Calculated properties

| compound | functional | remark | result |
|---|---|---|---|
| ZnTe (110)/BaCl₂ (100) heterostructure | r2SCAN+rVV10 with HSE06 band edges | - | VBO (ZnTe relative to BaCl₂) 3.48 eV; CBO (ZnTe relative to BaCl₂) -0.739 eV |
| Al (111)/TiO₂ (110) (P4₂/mnm) contact, fit 3 | r2SCAN+rVV10 with HSE06 band edges | this method failed a lab check: a barrier's change between two metals on one substrate | electron barrier height 0.375 eV; hole barrier height 3.00 eV |
| GaN with an a-Al₀.₅B₀.₅O₀.₉₁N₀.₃₉ overlayer | r2SCAN with hybrid band edges | a learned potential made the glass | valence-edge offset (barrier for holes) 0.308 eV |
| TmTl (110)/InTe (110) | r2SCAN+rVV10 | - | work of separation per unit area 1.47 J m⁻²; shortest interatomic distance across the interface 2.93 Å; contact potential difference -0.641 eV |